First-principles data

1. monoclinic Pt4Ag7 [Cm]: DFT-r2SCAN mean atomic volume 16.4 Å³/atom
2. LiBeAs [P4/nmm]: DFT-r2SCAN largest eigenvalue of κ_lat (r2SCAN, phonon BTE, T = 300 K) 9.98 W/(m K), lattice thermal conductivity enhancement on isotopic purification at 300 K (r2SCAN) 0.3 %
3. scheelite calcium tungstate: strained cells' stresses (r²SCAN) P-wave modulus M as provided to AMSET 136 GPa
4. orthorhombic LaPtAg [Cmcm], gap: HSE06, wavelength: 248, period: 100, width: 30, height: 150: PBEsol, with independent particles thin-film refractive index (n) at λ = 248 nm 1.78, film k at 248 nm 2.29